Simulation summary

substitutional N on the O site in amorphous In-Ga-O (In:Ga = 1:1) (O site, d(Ga–O) = 1.85, 1.88, 2.04 Å in the defect-free cell, EF = E_CBM, chemical potentials from ½N2 and ½O2) was studied in DFT-HSE06 (remark: a learned potential made the glass; not checked against measurements, and a related check on crystals missed; one site in one model), where its E_f (q = +1) equals 4.74 eV and its E_f (q = -1) equals 3.83 eV.
Within HISS, an O vacancy near the interface of HfO2/SiO2 on Si(110) (4.8 Å into the amorphous HfO2 from interface 2, the first interface of SiO2 with HfO2, at a site bonded to 3 Hf, Fermi level at the VBM of Si, against O2 molecules) (remark: one site in one model; not checked against measurements) is found to have an E_f (q = +1) of 5.41 eV and an E_f (q = 0) of 6.87 eV.